Calculated properties

Nb<sub>3</sub>ScB<sub>8</sub> [P6/mmm, No. 191] by r2SCAN -> crystallographic density D<sub>x</sub> 6.05 g/cm^3, decomposition energy (negative if stable) -61 meV per atom, atomisation energy per atom 6.92 eV per atom, DOS at the Fermi level 0.23 per eV per atom
CuCaAs [P6<sub>3</sub>/mmc, No. 194] by PBE -> crystallographic density D<sub>x</sub> 4.87 g/cm^3, decomposition energy (negative if stable) -89 meV per atom, atomisation energy per atom 3.62 eV per atom, DOS at the Fermi level 0.03 per eV per atom
WCu<sub>2</sub>O<sub>4</sub> [C2/c, No. 15] by r2SCAN+rVV10 -> crystallographic density D<sub>x</sub> 7.25 g/cm^3, atomisation energy per atom 5.52 eV per atom
Hf<sub>2</sub>As<sub>4</sub>O<sub>13</sub>F<sub>2</sub> [C2, No. 5] by r2SCAN+rVV10 -> crystallographic density D<sub>x</sub> 4.56 g/cm^3, decomposition energy (negative if stable) 38 meV per atom, atomisation energy per atom 5.24 eV per atom
LuMn3CoB [P6/mmm] by r2SCAN -> crystallographic density D<sub>x</sub> 8.24 g/cm^3, atomisation energy per atom 4.34 eV per atom, DOS at the Fermi level 0.54 per eV per atom
Na7Sb6S13 [R-3] by r2SCAN -> crystallographic density D<sub>x</sub> 3.64 g/cm^3, decomposition energy (negative if stable) 35 meV per atom, atomisation energy per atom 3.15 eV per atom, DOS at the Fermi level 0.35 per eV per atom
NaVO2 [C2/m] by r2SCAN -> crystallographic density D<sub>x</sub> 4.26 g/cm^3
Cs2KAs [P21/m] by r2SCAN+rVV10 -> crystallographic density D<sub>x</sub> 4.16 g/cm^3, decomposition energy (negative if stable) -3 meV per atom, atomisation energy per atom 1.86 eV per atom
CdIr<sub>2</sub>Ba<sub>2</sub> [Immm, No. 71] by r2SCAN -> crystallographic density D<sub>x</sub> 9.71 g/cm^3, atomisation energy per atom 4.09 eV per atom, DOS at the Fermi level 0.62 per eV per atom
WUC<sub>2</sub> [Pnma, No. 62] by r2SCAN -> crystallographic density D<sub>x</sub> 14.58 g/cm^3, decomposition energy (negative if stable) -161 meV per atom, atomisation energy per atom 7.54 eV per atom, DOS at the Fermi level 0.56 per eV per atom
TlAlTe2 [I-4m2] by PBE -> crystallographic density D<sub>x</sub> 6.10 g/cm^3, decomposition energy (negative if stable) 71 meV per atom, atomisation energy per atom 2.96 eV per atom
CaSr<sub>2</sub>Br<sub>6</sub> [Pbcn, No. 60] by r2SCAN+rVV10 -> crystallographic density D<sub>x</sub> 3.64 g/cm^3, atomisation energy per atom 4.00 eV per atom
TaTiTe [P4/nmm, No. 129] by r2SCAN+rVV10 -> crystallographic density D<sub>x</sub> 9.32 g/cm^3, decomposition energy (negative if stable) 41 meV per atom, atomisation energy per atom 5.76 eV per atom, DOS at the Fermi level 0.59 per eV per atom
TiLiNaO<sub>3</sub> [C2/c, No. 15] by r2SCAN -> crystallographic density D<sub>x</sub> 3.09 g/cm^3, decomposition energy (negative if stable) 43 meV per atom, atomisation energy per atom 5.37 eV per atom
rock-salt EuTe [Fm-3m] by r2SCAN+rVV10 -> crystallographic density D<sub>x</sub> 6.74 g/cm^3, atomisation energy per atom 4.42 eV per atom, DOS at the Fermi level 0.20 per eV per atom; vs expt.: density 6.48 g/cm³
Ir<sub>3</sub>V [I4/mmm, No. 139] by PBE -> crystallographic density D<sub>x</sub> 18.45 g/cm^3, decomposition energy (negative if stable) 104 meV per atom, atomisation energy per atom 7.25 eV per atom, DOS at the Fermi level 0.74 per eV per atom
CrRaF<sub>6</sub> [R-3m, No. 166] by r2SCAN+rVV10 -> crystallographic density D<sub>x</sub> 5.65 g/cm^3, decomposition energy (negative if stable) -118 meV per atom, atomisation energy per atom 4.76 eV per atom
FeAgF<sub>4</sub> [Cmcm, No. 63] by r2SCAN+U -> crystallographic density D<sub>x</sub> 4.83 g/cm^3
BeZn<sub>2</sub>F<sub>6</sub> [P-31m, No. 162] by r2SCAN+rVV10 -> crystallographic density D<sub>x</sub> 4.90 g/cm^3, decomposition energy (negative if stable) 174 meV per atom, atomisation energy per atom 4.14 eV per atom
W<sub>2</sub>Rb<sub>2</sub>NCl<sub>5</sub> [P4/mmm, No. 123] by r2SCAN+U+rVV10 -> crystallographic density D<sub>x</sub> 5.30 g/cm^3, decomposition energy (negative if stable) 375 meV per atom
Ta<sub>2</sub>Cs<sub>3</sub>Te<sub>6</sub> [Cmmm, No. 65] by PBE -> crystallographic density D<sub>x</sub> 5.15 g/cm^3, decomposition energy (negative if stable) -28 meV per atom, atomisation energy per atom 3.69 eV per atom, DOS at the Fermi level 0.212 per eV per atom
Sr2CaSnS4 [Pmn21] by r2SCAN -> crystallographic density D<sub>x</sub> 3.65 g/cm^3, decomposition energy (negative if stable) 30 meV per atom, atomisation energy per atom 4.54 eV per atom
ZrB<sub>3</sub> [R-3m, No. 166] by r2SCAN -> crystallographic density D<sub>x</sub> 4.63 g/cm^3, decomposition energy (negative if stable) 399 meV per atom, atomisation energy per atom 6.46 eV per atom, DOS at the Fermi level 0.37 per eV per atom
CrBaRbF<sub>5</sub> [I4/mmm, No. 139] by r2SCAN+U+rVV10 -> crystallographic density D<sub>x</sub> 4.62 g/cm^3